hydroxylated w-ZnO(0001) with a bridging OH coverage of 5.6 nm⁻², C atom (bonded to 3 H and N; one of 2 alike) of intact adsorbed SiMe3(NMe2), θ = 0.92 nm⁻² by HSE06 ΔSCF on r²SCAN+rVV10 geometries (remark: its lab check passed, but had no case like this; the slab has an unscreened polarization field; the slab's own field lowers the top's lines by roughly 0.2 eV against the substrate's; a bond of the surface opens) -> core-level C 1s binding energy (from the vacuum level of the adsorbate-free surface, calibrated to one measured line) 289.36 eV
pristine (101) facet of anatase TiO2, C atom (in C8H24N4Ta; bonded to 3 H and N; C-N 1.45 Å; one of 2 alike) of the adsorbed product of the step Ta(NMe2)5 → Ta(NMe2)4* + NMe2*, θ = 0.86 nm⁻² by HSE06 ΔSCF on r²SCAN+rVV10 geometries (remark: its lab check passed, but had no case like this; the product may have lower forms) -> core-level C 1s binding energy (from the vacuum level of the adsorbate-free surface, calibrated to one measured line) 291.55 eV
HfO2(-111) (monoclinic, hydroxylated, 2.3 terminal OH + 2.3 bridging OH + 2.3 H2O per nm²), C atom (bonded to 3 H and C) of intact adsorbed EtOH, θ = 0.76 nm⁻² by PBEsol ΔSCF on r²SCAN+rVV10 geometries (remark: its lab check passed, but had no case like this) -> core-level C 1s binding energy (from the vacuum level of the adsorbate-free surface, calibrated to one measured line) 290.60 eV
β-Si3N4(0001) with 6.0 NH2 and 6.0 NH per nm², C atom (in C5H4F3O2, which has no bond to the surface; bonded to H and 2 C) of reacted trifluoroacetylacetone (enol) (split into C5H4F3O2 (with no bond to the surface) and H (on N)), coverage 0.67 per nm² by HSE06 ΔSCF on r²SCAN+rVV10 geometries (remark: its lab check passed, but had no case like this; other products may be lower) -> core-level C 1s binding energy (from the vacuum level of the adsorbate-free surface, calibrated to one measured line) 288.05 eV
clean α-Al2O3(0001), C atom (bonded to 3 H and B, and to Al of the surface) of intact adsorbed BMe3, θ = 0.73 nm⁻² by HSE06 ΔSCF on r²SCAN+rVV10 geometries (remark: its lab check passed, but had no case like this) -> core-level C 1s binding energy (from the vacuum level of the adsorbate-free surface, calibrated to one measured line) 289.73 eV
structurally distorted (100)-oriented cubic TaN with a bare surface, C atom (bonded to 2 H and 2 C; 2.7 Å above the adsorbate-free surface's top heavy atom) of intact adsorbed BuSH, θ = 0.65 nm⁻² by r²SCAN ΔSCF on r²SCAN+rVV10 geometries (remark: its lab check passed, but had no case like this; the thin slab distorts; the surface is metastable, as it has a lower form; the slab is probably too thin, so it may be 0.4 eV off; the hole is probably overscreened in this small cell) -> core-level C 1s binding energy (from the Fermi level, calibrated to one measured line) 286.13 eV
bare GaN(10-10), C atom (in C5HF6O2; bonded to 3 F and C; C-F 1.34 to 1.35 Å, C-C 1.56 Å) of reacted hexafluoroacetylacetone (enol) (split into C5HF6O2 (on Ga and N) and H (on N)), coverage 1.01 per nm² by r²SCAN ΔSCF on r²SCAN+rVV10 geometries (remark: its lab check passed, but had no case like this; other products may be lower) -> core-level C 1s binding energy (from the vacuum level of the adsorbate-free surface, calibrated to one measured line) 296.51 eV
(101)-oriented α-cristobalite SiO2 with surface concentrations of 2.4 × 10¹⁴ OSi(CH3)3/cm² and 2.4 × 10¹⁴ OH/cm², C atom (in a molecule with no bond to the surface; bonded to 3 H and C) of intact adsorbed EtCOOH, θ = 0.61 nm⁻² by PBEsol ΔSCF on r²SCAN+rVV10 geometries (remark: its lab check passed, but had no case like this; one of several forms of this termination; at best metastable, as a reacted form is lower) -> core-level C 1s binding energy (from the vacuum level of the adsorbate-free surface, calibrated to one measured line) 289.96 eV
hydroxylated monoclinic ZrO2(-111), with 4.5 bridging OH per nm², C atom (bonded to 3 H and C) of intact adsorbed Si(nPr)Cl3, coverage 0.75 per nm² by r²SCAN ΔSCF on r²SCAN+rVV10 geometries (remark: its lab check passed, but had no case like this; partly dissociated, with a bond stretched by over 18%; at best metastable, as a reacted form is lower; a bond of the surface opens) -> core-level C 1s binding energy (from the vacuum level of the adsorbate-free surface, calibrated to one measured line) 289.28 eV
Ir(111)-(2×2) with 0.25 ML of O in fcc sites, C atom (bonded to O and 3 C) of intact adsorbed tBuOH, θ = 0.98 nm⁻² by r²SCAN ΔSCF on r²SCAN+rVV10 geometries (remark: its lab check passed, but had no case like this) -> core-level C 1s binding energy (from the Fermi level, calibrated to one measured line) 286.26 eV
clean Rh(111) surface, C atom (in C2H5N; bonded to 3 H and N) of the adsorbed product of the step NMe2* → MeN=CH2* + H* (earlier: NMe2 is adsorbed alone), θ = 1.01 nm⁻² by r²SCAN ΔSCF on r²SCAN+rVV10 geometries (remark: its lab check passed, but had no case like this; the product may have lower forms) -> core-level C 1s binding energy (from the Fermi level, calibrated to one measured line) 285.00 eV
clean Ru(0001) surface, C atom (bonded to O and Cr; one of 3 alike) of intact adsorbed Cr(CO)6, θ = 0.99 nm⁻² by RPBE ΔSCF on r²SCAN+rVV10 geometries (remark: its lab check passed, but had no case like this; at best metastable, as a reacted form is lower) -> core-level C 1s binding energy (from the Fermi level, calibrated to one measured line) 285.91 eV
bare Ge(100), with buckled dimers (p(2×2)), C atom (bonded to 3 H and Si; one of 3 alike) of intact adsorbed SiMe3(OMe), coverage 0.78 per nm² by HSE06 ΔSCF on r²SCAN+rVV10 geometries (remark: its lab check passed, but had no case like this) -> core-level C 1s binding energy (from the vacuum level of the adsorbate-free surface, calibrated to one measured line) 289.30 eV
O(2×1)/Mo(110) with threefold-hollow adsorption at θ_O = 0.5, C atom (in C3H8N; bonded to 3 H and C) of reacted Zr(NEtMe)4 (split into C9H24N3Zr (on Mo and O) and C3H8N (on Mo)), θ = 0.55 nm⁻² by r²SCAN ΔSCF on r²SCAN+rVV10 geometries (remark: its lab check passed, but had no case like this; other products may be lower) -> core-level C 1s binding energy (from the Fermi level, calibrated to one measured line) 284.68 eV